[DFT-HSE06] α-Al2O3, Va_Al-Zn_Al pair, charge -2, spin 1, about C1 symmetry, nucleus: O with 3 Al at 1.87 to 1.93 Å, with the most spin: isotropic ¹⁷O hyperfine coupling a = -25.8 MHz, axial ¹⁷O hyperfine coupling b (A∥ = a + 2b) = -61.3 MHz, quadrupole coupling eQVzz/h of ¹⁷O = -13.1 MHz, field-gradient asymmetry η = 0.20, net spin on the atom (in its Voronoi cell) = 0.787 electrons, net s spin on the atom (in its PAW sphere) = 0.012 electrons
[r2SCAN+rVV10] substrate-free Hf0.5Zr0.5O2 film with a thickness of 6 cation layers, cut parallel to the (001) plane of the polar Pca21 crystal, polar axis c, Hf and Zr in alternating planes, 1×2 cell, with 2 OH⁻ on the positive face and 2 H⁺ on the negative face, doped with 1 Mg for Hf and 1 O vacancy per 53 Å² cell, dopants in the outermost cation layer at the positive face (remark: not checked against measurements): mean effective coordination number of Mg = 4.6, mean bond length of Mg = 2.037 Å, mean Bader charge of Mg = 1.69 e, shortest distance from Mg to O vacancy = 2.22 Å, mean change in the bond vectors far from the dopants = 0.01 Å